Computed values

La2N (No. 141); DFT-PBEsol; V/N: 23.9 A^3/atom
LiPd2In (I4/mmm); DFT-PBEsol; room-temperature resistivity: 4.4 μΩ·cm
CoO2H (No. 58); r2SCAN+U; net magnetization: 0.00 μB per atom
Be2B2C (No. 166); DFT-r2SCAN; density: 2.60 g cm⁻³; energy relative to competing phases: 487 meV per atom; cohesive energy per atom: 5.25 eV atom⁻¹; density of states at the Fermi level: 0.09 per eV per atom
AlSbO4 (No. 65); DFT-r2SCAN; density: 5.77 g cm⁻³; cohesive energy per atom: 5.22 eV atom⁻¹
DyNiSb (No. 216); DFT-r2SCAN (remark: 4f levels left out); calculated E_g^dir: 1.33 eV
Sr2Mg2Rh (No. 129); DFT-r2SCAN; enthalpy of formation: -0.19 eV atom⁻¹
ZrNbO2Cl4 (No. 2); r2SCAN+D4; V/N: 21.4 A^3/atom
LiSrBiTe (No. 129); r2SCAN+rVV10; minimum plasma frequency over polarization directions: 0.12 eV; solar absorption efficiency of a flat surface: 48 %; Q_LSP (−ε′/ε″) at 633 nm: 0.00; 633 nm reflectivity: 53 %
phenakite-type Li2SeO4; DFT-r2SCAN; density: 2.99 g cm⁻³; energy relative to competing phases: -110 meV per atom; cohesive energy per atom: 4.00 eV atom⁻¹
half-Heusler FeTiTe; DFT-r2SCAN (remark: without LO-TO splitting); highest optical phonon frequency at Γ: 268 cm^-1
K2LiAlH3F3 (No. 160); DFT-HSE06; calculated E_g^dir: 5.96 eV
BNTe (P321); DFT-r2SCAN; calculated Kane energy E_P of the lowest direct interband transition: 2.01 eV; calculated blueshift of the optical absorption onset from the electronic band gap: 0.38 eV
KAuSnS4 (P-1); r2SCAN+rVV10 with independent particles and HSE06's gap, where absorption reaches 1 per μm (remark: by direct transitions alone, 0.45 eV above the indirect gap); photon energy at which the absorption coefficient reaches 1 μm⁻¹: 2.70 eV
Li3Lu(BO3)2 (No. 147); r2SCAN, of the electrons alone, at long wavelengths; index of refraction: 1.694; linear birefringence: 0.052
CsMnAs (No. 129); r2SCAN+rVV10; electron density-of-states effective mass: 0.64 m₀; electron effective mass in the lightest direction: 0.49 m₀; effective electron mass m_n* in the direction of largest mass: 1.20 m₀; splitting between the lowest and next conduction bands at the conduction band minimum: 0.15 eV; hole density-of-states effective mass: 3.48 m₀; effective hole mass m_h* along the direction of smallest mass: 0.60 m₀
Tl5S2I (No. 127); r2SCAN+rVV10; V/N: 31.9 A^3/atom
BaSrHfGeO6 (F-43m); a calculation of effective masses (r2SCAN on HSE06's structure, without spin-orbit coupling); direction-averaged hole mass: 1.95 m₀; electron density-of-states effective mass: 0.94 m₀; electron effective mass in the lightest direction: 0.46 m₀; effective electron mass m_n* in the direction of largest mass: 0.46 m₀; splitting between the lowest and next conduction bands at the conduction band minimum: 0.69 eV; hole density-of-states effective mass: 5.96 m₀
Ti2O3(TeO3) (P31m); r2SCAN with independent particles and HSE06's gap, at long wavelengths; zero-frequency birefringence at the independent-particle level: 0.243; long-wavelength refractive index (IPA): 2.25
CsIn3GaAs2 (No. 44); DFT-r2SCAN; V/N: 31.8 A^3/atom
Ti2Ta2S5 (No. 160); r2SCAN+D4; hyperbolic bandwidth: 0.00 eV; C* value in CIELAB colour space: 14; lightness L*: 61; colour coordinate a*: 13; CIELAB b*: -4; minimum plasma frequency over polarization directions: 0.30 eV
NaTiF5 (Immm); DFT-PBEsol; V/N: 15.0 A^3/atom
Ra2IBrF2 (No. 99), start: r²SCAN; G₀W₀@r2SCAN; lowest direct QP gap from one-shot GW starting from r2SCAN: 6.85 eV; difference between the direct and fundamental band gaps (G0W0 from r2SCAN): 0.00 eV
MgIr4Al3 (No. 229); DFT-PBEsol; lowest principal resistivity ρ_min at 300 K (phonon scattering only): 1.66 μΩ·cm; electrical resistivity anisotropy ratio (max/min): 1.00; phonon-limited electrical resistivity at 77 K from the Ziman formula: 0.23 μΩ·cm; temperature coefficient of resistivity (TCR) due to electron-phonon scattering at 300 K: 0.39 % per K; Drude scattering time τ at 300 K: 84.0 fs; Drude plasma frequency ω_p from PBEsol: 5.91 eV
LiPtH3 (No. 221); DFT-r2SCAN; V/N: 8.7 A^3/atom
ellisite (Tl3AsS3) (R3m); DFT-HSE06; calculated E_gap: 1.72 eV
Sr3Hg6Cd5Te2 (R-3m), wavelength: 633, thickness: 10; r2SCAN+rVV10; C* value in CIELAB colour space: 7; solar absorption efficiency of a flat surface: 28 %; light transmittance τ_v of a layer of thickness 10 nm under daylight illumination: 24 %; hyperbolic bandwidth: 0.65 eV; variation of reflectance R with polarisation at 633 nm: 5 points
SrCaIBr3 (No. 4); DFT-r2SCAN; density: 4.04 g cm⁻³; energy relative to competing phases: 29 meV per atom; cohesive energy per atom: 3.75 eV atom⁻¹
KAsH2 (No. 4); r2SCAN+rVV10; net magnetization: 0.00 μB per atom
ScCoH4 (No. 63); DFT-r2SCAN; density: 4.19 g cm⁻³; cohesive energy per atom: 3.44 eV atom⁻¹; density of states at the Fermi level: 0.047 per eV per atom
BaSnS2 (P21/c); r2SCAN+rVV10; electron density-of-states effective mass: 2.39 m₀; electron effective mass in the lightest direction: 0.23 m₀; effective electron mass m_n* in the direction of largest mass: 1.63 m₀; splitting between the lowest and next conduction bands at the conduction band minimum: 0.24 eV; hole density-of-states effective mass: 1.66 m₀; effective hole mass m_h* along the direction of smallest mass: 0.62 m₀
Ac2O3 (P-3m1); r2SCAN+rVV10; static k value: 22.4